First-principles data

The reaction [C4H9S]* + Mo(MeCp)(CO)2(NO) → MeCp* + [C4H9S]Mo(CO)2(NO) (Mo(MeCp)(CO)2(NO) = dicarbonyl(methylcyclopentadienyl)(nitrosyl)molybdenum) at a full inhibitor layer of butanethiol (bound by BuSH → C4H9S* + ½ H2; 6.1 per nm²) on W(110) (clean surface) (simulation cell cross-section 1.48 nm²) was studied in r2SCAN+rVV10 (remark: not checked against measurements; a structure isn't fully relaxed; an inhibitor lifts off the surface, over an unknown barrier; includes a rearrangement of the surface; other bonds change too; the top may be a constrained point on the way into the layer), where its apparent barrier (transition state vs. separated reactants) equals 4.36 eV.
Within optB88-vdW//r2SCAN+rVV10, the reaction [C6H5N]H* + TiBr4 → [C6H5N]TiBr3* + HBr at a full inhibitor layer of aniline (bound by aniline → C6H6N* + ½ H2; 4.5 per nm²), less one molecule per cell, on bare TiN(100) (1.78 nm² cell) (remark: not checked against measurements; from a constrained structure, not a true saddle; the top may be a constrained point on the way into the layer) is found to have an apparent barrier (transition state vs. separated reactants) of -0.21 eV.
Within optB88-vdW//r2SCAN+rVV10, the reaction Ru(EtCp)2 → C14H17Ru* + H* (by C-H scission; Ru(EtCp)2 = bis(ethylcyclopentadienyl)ruthenium) at a full inhibitor layer of p-toluidine (bound by toluidine → C7H8N* + ½ H2; 1.9 per nm²) on Ru(0001) (clean surface) (simulation cell cross-section 1.57 nm²) (remark: not checked against measurements) is found to have an apparent barrier (transition state vs. separated reactants) of 0.94 eV, a barrier height measured from the adsorbed state of 1.97 eV, an inhibitor-induced shift in transition-state energy (inhibited minus uninhibited surface, each at its best site) of 2.62 eV and a ΔE_rxn (separated reactants → adsorbed products) of 0.40 eV.
The reaction HfCl4 → HfCl3* + Cl* at a full inhibitor layer of 1,2,4-triazole (bound by triazole + OH* → C2H2N3* + H2O; 4.2 per nm²), less one molecule per cell, on a-HfO2 (6.7 OH/nm²) (simulation cell cross-section 1.19 nm²) was studied in optB88-vdW//r2SCAN+rVV10 (remark: not checked against measurements; an unconfirmed saddle; one patch of a glass that a learned potential made), where its apparent barrier (transition state vs. separated reactants) equals -0.44 eV, its barrier height measured from the adsorbed state equals 0.99 eV and its inhibitor-induced shift in transition-state energy (inhibited minus uninhibited surface, each at its best site) equals 1.56 eV.
Within optB88-vdW//r2SCAN+rVV10, the reaction [C6H6N]* + SiH(NMe2)3 → NMe2* + [C6H6N]SiH(NMe2)2 (SiH(NMe2)3 = tris(dimethylamino)silane) at a full inhibitor layer of aniline (bound by aniline → C6H6N* + ½ H2; 5.4 per nm²), less one molecule per cell, on Cu(111) (clean surface) (simulation cell cross-section 1.48 nm²) (remark: not checked against measurements; a lower path may exist; a surface atom is drawn up, over an unknown barrier; an inhibitor lifts off the surface, over an unknown barrier; from a constrained structure, not a true saddle) is found to have an apparent barrier (transition state vs. separated reactants) of 3.22 eV and a barrier height measured from the adsorbed state of 3.95 eV.